DFT results

Within rev-vdW-DF2, the reaction Ti(C6H6)2(g) + 4 SiH2I2(g) → TiSi2(s) + 2 C6H6(g) + 2 SiHI3(g) + 2 H2(g) + 2 HI(g) (remark: this method missed its lab check, putting depositions too far uphill) is found to have an electronic energy change of the reaction, ΔE of -0.65 eV, a reaction free energy at 200 °C with each gas at 1 bar of -2.31 eV, a reaction free energy at 300 °C with each gas at 1 bar of -2.63 eV and a reaction free energy at 400 °C with each gas at 1 bar of -2.95 eV.